DFT results

According to GGA-PBEsol, Fr$_{2}$PBr$_{5}$ in I4mm has a formation energy of -1.20 eV per atom.

According to HISS, CsLiMgS$_{2}$ in C2/m has a lowest optical phonon at the zone centre (negative if imaginary) of 42.69 cm⁻¹.

According to AM05, In$_{5}$AsSb$_{4}$ in I-4 has a volume of 33.6 Å³ per atom.

According to PET-OMat-S (machine-learned potential), AgTaSe$_{3}$ in Cmcm has a volume of 21.7 Å³ per atom.